Simulation summary

r2SCAN+rVV10 gives TlDyTe2 in No. 166 a density of 7.62 g/cm³ and an energy above competing phases of -52 meV/atom. As measured, it has a density of 7.39 g/cm³ (α-NaFeO2 type, X-ray density). r2SCAN+rVV10 predicts that YIn15N16 in I-43m has a density of 6.75 g/cm³, an energy above competing phases of 38 meV/atom and a cohesive energy of 3.99 eV/atom. DFT (r2SCAN) gives Y2Mg10CuSi in P4/nmm a density of 2.75 g/cm³, an energy above competing phases of 73 meV/atom, a cohesive energy of 2.56 eV/atom and a states at Fermi level of 0.50 per eV per atom. DFT (r2SCAN) gives Si2SeS3 in I41/acd a density of 2.56 g/cm³, an energy above competing phases of 11 meV/atom and a cohesive energy of 4.15 eV/atom. r2SCAN+U gives NaTi7V7O24(SO4) in P1 a density of 3.87 g/cm³ and an energy above competing phases of 102 meV/atom. r2SCAN+rVV10 gives Li2CdSnTe4 in No. 31 a density of 4.82 g/cm³, an energy above competing phases of 4 meV/atom and a cohesive energy of 2.90 eV/atom. DFT (r2SCAN) predicts that CoTi2Te4 in P2/c has a density of 6.64 g/cm³, an energy above competing phases of 83 meV/atom, a cohesive energy of 3.94 eV/atom and a states at Fermi level of 0.43 per eV per atom. r2SCAN+U gives Fe15In(CO3)16 in No. 2 a density of 3.98 g/cm³ and an energy above competing phases of 21 meV/atom. r2SCAN+rVV10 predicts that In3GaO6 in Ia-3 has a density of 6.97 g/cm³, an energy above competing phases of 38 meV/atom and a cohesive energy of 4.74 eV/atom. DFT (r2SCAN) predicts that Ti2TaN3 in No. 194 (spin-restricted) has a density of 8.95 g/cm³, a cohesive energy of 7.01 eV/atom and a states at Fermi level of 0.321 per eV per atom. r2SCAN+U gives MoO3 (molybdic anhydride) in No. 198 a density of 4.66 g/cm³. Experimentally, MoO3 (Pnma) has a density of 4.632 g/cm³. DFT (r2SCAN) predicts that CaPa2HfO8 in No. 111 has a density of 8.90 g/cm³, an energy above competing phases of 45 meV/atom and a cohesive energy of 7.46 eV/atom. DFT (r2SCAN) gives Sc7Hg4B12 in No. 187 a density of 6.93 g/cm³, a cohesive energy of 5.27 eV/atom and a states at Fermi level of 0.355 per eV per atom. DFT (r2SCAN) gives SrFe7Sc15InS32 in No. 8 a density of 3.21 g/cm³, an energy above competing phases of 47 meV/atom and a cohesive energy of 5.11 eV/atom. DFT (r2SCAN) gives SrSnNb4O12 in No. 2 a density of 5.33 g/cm³, an energy above competing phases of 32 meV/atom and a cohesive energy of 6.43 eV/atom. hybrid DFT (HSE06) gives Sr9Pb3Ir8O36 in No. 155 a density of 6.51 g/cm³ and an energy above competing phases of 60 meV/atom.